| compound | space group | case | functional | result |
|---|---|---|---|---|
| GeMoSi$_7$W$_3$ | Amm2 | +3% (010) biaxial strain | DFT-r2SCAN | longest distance from Ge to its first shell of neighbours 2.726 Å; strain normal to the (010) plane -1.431 % |
| C$_7$GeSi$_8$ | Pm | -1.2% uniaxial deformation along [001] | DFT-r2SCAN | longest distance from Ge to its first shell of neighbours 2.211 Å; mean transverse strain 0.193 % |